DFT results

## MgCu2SiSe4 (Pmn21), B substituting for Cu, 1 in 8
PBE0 results
calculated widest band gap in the vicinity of the Fermi level: 2.657 eV
calculated electronic gap between occupied and empty levels: 2.657 eV

## Sc4PAsSb2 (P2/m), Te substituting for As, 1 in 4
SCAN+rVV10 results
mean density of states in a window of roughly ±0.4 eV centred on E<sub>F</sub>: 0.217 states/eV per atom

## Al5 As4 Ga1 P2 (P3m1), neutral V<sub>Al</sub> (site 2 of 5), supercell of 48 atoms
DFT-HSE06 results
remark: doubtful: the moment doesn't fit the electron count, so bands are partly filled on this k-mesh
calculated widest band gap in the vicinity of the Fermi level: 0.889 eV
calculated electronic gap between occupied and empty levels: 0.000 eV
total spin moment m<sub>s</sub> of the cell: 1.5 μ_B
highest spin moment of any atom: 0.308 μ_B

## Ag5 Sn1 (R32)
DFT-PBEsol results
K<sub>0</sub>: 108 GPa